DFT results

With HSE06 on r2SCAN+rVV10 geometries, we obtain for rock salt ZnO with Ga on 4.17% of the cation sites and compensating vacancies on 2.08% of the cation sites (stress-free, one quasi-random Zn45Ga2O48 cell) (remark: not checked against measurements) a valence-band-edge shift from the wurtzite phase, referenced to the anions of -0.13 eV and a conduction band edge position relative to the wurtzite conduction band edge, aligned at the anions of 0.25 eV.
With HSE06 on r2SCAN+rVV10 geometries, we obtain for B/Lu co-doped zinc-blende AlN (16.7% B and 16.7% Lu, as fractions of cation sites) (no applied stress, one SQS realization with cell contents Al32B8Lu8N48) (remark: not checked against measurements) a valence-band-edge shift from the wurtzite phase, referenced to the anions of 0.11 eV and a conduction band edge position relative to the wurtzite conduction band edge, aligned at the anions of -0.84 eV.
With HSE06 on r2SCAN+rVV10 geometries, we obtain for Ca/Ge co-doped zinc-blende AlN (25% Ca and 25% Ge, as fractions of cation sites) (no applied stress, one SQS realization with cell contents Al24Ca12Ge12N48) (remark: not checked against measurements) a valence-band-edge shift from the wurtzite phase, referenced to the anions of 0.20 eV and a conduction band edge position relative to the wurtzite conduction band edge, aligned at the anions of 0.06 eV.
Calculations on Na/In co-doped zinc-blende ZnO (4.17% Na and 4.17% In, as fractions of cation sites) (no applied stress, one SQS realization with cell contents Zn44Na2In2O48) with HSE06 on r2SCAN+rVV10 geometries (remark: not checked against measurements) yield a valence-band-edge shift from the wurtzite phase, referenced to the anions of 0.37 eV and a conduction band edge position relative to the wurtzite conduction band edge, aligned at the anions of -0.18 eV.
Calculations on rs-ZnO with 25 cation% Mn (no applied stress, one SQS realization with cell contents Zn36Mn12O48) with HSE06 on r2SCAN+rVV10 geometries (remark: not checked against measurements; an electronic state is unsure) yield a valence-band-edge shift from the wurtzite phase, referenced to the anions of 0.54 eV and a conduction band edge position relative to the wurtzite conduction band edge, aligned at the anions of 0.37 eV.
Calculations on Li/Ti co-doped zinc-blende GaN (4.17% Li and 8.33% Ti, as fractions of cation sites) (no applied stress, one SQS realization with cell contents Ga42Ti4Li2N48) with HSE06 on r2SCAN+rVV10 geometries (remark: not checked against measurements) yield a valence-band-edge shift from the wurtzite phase, referenced to the anions of 0.07 eV and a conduction band edge position relative to the wurtzite conduction band edge, aligned at the anions of -0.43 eV.
Calculations on B3-type ZnS with Cd at 33.3% cation-site occupancy (no applied stress, one SQS realization with cell contents Zn32Cd16S48) with HSE06 on r2SCAN+rVV10 geometries (remark: not checked against measurements) yield a valence-band-edge shift from the wurtzite phase, referenced to the anions of -0.01 eV and a conduction band edge position relative to the wurtzite conduction band edge, aligned at the anions of -0.08 eV.
Calculations on rock salt AlN with As on 4.17% of the anion sites (fully relaxed Al48N46As2 supercell) with HSE06 on r2SCAN+rVV10 geometries (remark: not checked against measurements) yield a valence-band-edge shift from the wurtzite phase, referenced to the anions of 1.41 eV and a conduction band edge position relative to the wurtzite conduction band edge, aligned at the anions of 0.27 eV.